Computed values

SrTa2S6 (space group P-31m) by HSE06 => cell volume per atom 24.9 A^3/atom
Sr2Fe2OS2Cl2 (space group I4/mmm), +1% uniaxial strain along [001] by r²SCAN => cell volume per atom 19.5 A^3/atom
monoclinic AlGaO8P2 (space group C2, no. 5) by PET-OMat-S (machine-learned potential) => cell volume per atom 15.4 A^3/atom
orthorhombic Pb3S2Se2Zn (space group Pmm2, no. 25) by HSE06 => cell volume per atom 26.4 A^3/atom